According to HSE06 on r2SCAN geometries, an In atom (neighbours O at 2.06, 2.15, 2.15, 2.38 and 2.40 Å; nearest metal Ga at 3.01 Å; 1.93 Å from the defect) with the most spin in its sphere at an O vacancy (charge +1; the missing O was bonded to 2 In and 1 Ga; nearest metals Ga at 1.3 Å, In at 1.9 Å, In at 2.7 Å, Ga at 3.3 Å and Zn at 3.6 Å) in low-density a-InGaZnO₄ model with ρ = 5.53 g·cm⁻³ (remark: a learned potential made the glass; this form is never the stable one in HSE06) has a net s spin on the atom (in its PAW sphere) of 0.073 electrons, a net p spin on the atom (in its PAW sphere) of 0.061 electrons and a net d spin on the atom (in its PAW sphere) of 0.015 electrons.